crystal & symmetry & system & functional & remark & result & experiment \\
\hline
GeMn$_{2}$F$_{6}$ & P$\bar{3}$1m & - & PBEsol & doubtful & hole mass (harmonic mean over directions) 3.556 m_e & - \\
ferroelectric TaLiO$_{3}$ & R3c & uniaxial [1$\bar{1}$00] strain of +2%, laterally clamped & TASK & doubtful & hole mass (harmonic mean over directions) 2.415 m_e & - \\
C$_{6}$H$_{4}$ClNO$_{2}$ & P$\bar{1}$ & under 3 GPa pressure & LDA & - & hole mass (harmonic mean over directions) 1.825 m_e & - \\
CrLiRb$_{2}$I$_{6}$ & P$\bar{3}$m1 & - & r2SCAN & - & hole mass (harmonic mean over directions) 0.865 m_e; largest spin moment on one atom 2.916 μB & - \\
ilmenite-type TiZnO$_{3}$ & R$\bar{3}$ & uniaxially strained by +0.5% along [0001] & PBEsol & - & hole mass (harmonic mean over directions) 1.397 m_e; energy relative to the unstrained cell 0.120 meV/atom; uniaxial stress, positive in tension 1.034 GPa & - \\
CsBrCl2 & P63/mmc & +3% biaxial strain in the (0001) plane & HSE06 & doubtful & hole mass (harmonic mean over directions) 2.492 m_e & - \\
C$_{6}$H$_{6}$N$_{4}$O$_{2}$ & P$\bar{1}$ & under 6 GPa pressure & r2SCAN+D3(BJ)-ATM & doubtful: the cell isn't fully relaxed & hole mass (harmonic mean over directions) 4.200 m_e & - \\
LiMgSeH & R-3m & - & r2SCAN+rVV10 & - & hole mass (harmonic mean over directions) 0.755 m_e & - \\
MgO & Pm-3m & at 8 GPa & optB88-vdW & - & hole mass (harmonic mean over directions) 1.307 m_e & - \\
C4H15B11Br6Si & P-1 & - & r2SCAN+D3(BJ) & doubtful: the cell isn't fully relaxed & hole mass (harmonic mean over directions) 2.377 m_e & - \\
TlLiO & Pmmn & - & r2SCAN & doubtful & hole mass (harmonic mean over directions) 0.898 m_e & - \\
8H-SiC & P63mc & -2.4% biaxial strain in the (11-20) plane, other dimensions held & TASK & - & hole mass (harmonic mean over directions) 0.542 m_e & unstrained SiC (4H, P63mc): hole mass 1 m_e (300 K) \\
C$_{4}$Cl$_{6}$ & C2/m & under 6 GPa pressure & r2SCAN+D3(BJ) & - & hole mass (harmonic mean over directions) 1.094 m_e & - \\
NaLiZnTe2 & P3m1 & +3% biaxial strain in the (0001) plane, other dimensions held & mTASK & - & hole mass (harmonic mean over directions) 0.586 m_e & - \\
In$_{4}$Rb$_{4}$As$_{3}$P & P1 & - & PBEsol & - & hole mass (harmonic mean over directions) 0.893 m_e & - \\
C$_{12}$H$_{12}$N$_{2}$Te$_{2}$ & P$\bar{1}$ & uniaxial [001] strain of +3%, laterally clamped & rVV10 & - & hole mass (harmonic mean over directions) 1.182 m_e; energy relative to the unstrained cell 0.582 meV/atom; uniaxial stress, positive in tension 0.503 GPa & - \\
gahnite (Al$_{2}$ZnO$_{4}$) & - & +4.5% shear, axes [001] and [110] & PBEsol & - & hole mass (harmonic mean over directions) 0.871 m_e; energy relative to the unstrained cell 8.360 meV/atom; shear stress 6.276 GPa & - \\
C$_{3}$H$_{3}$BrN$_{2}$S$_{3}$ & P2$_{1}$/m & -1.5% (001) biaxial strain, out-of-plane dimension fixed & r2SCAN+D3(BJ) & - & hole mass (harmonic mean over directions) 2.348 m_e & - \\
SnO$_{2}$ & Ama2 & - & r2SCAN & doubtful & hole mass (harmonic mean over directions) 2.647 m_e & - \\
Ga$_{2}$IBr & C2/m & - & rev-vdW-DF2 & - & hole mass (harmonic mean over directions) 0.109 m_e & - \\
AlLaF$_{6}$ & Fm$\bar{3}$m & uniaxially strained by -2% along [110] & r2SCAN & doubtful & hole mass (harmonic mean over directions) 5.783 m_e & - \\
Sc$_{2}$CF$_{2}$ & R$\bar{3}$m & +0.75% shear, axes [11$\bar{2}$0] and [0001] & GLLB-SC & doubtful & hole mass (harmonic mean over directions) 1.224 m_e & - \\
BiAlSiS & P3m1 & - & mBEEF & doubtful & hole mass (harmonic mean over directions) 0.186 m_e & - \\
InGeS$_{3}$ & P$\bar{3}$1m & - & PBEsol+D3(BJ) & - & hole mass (harmonic mean over directions) 0.689 m_e & - \\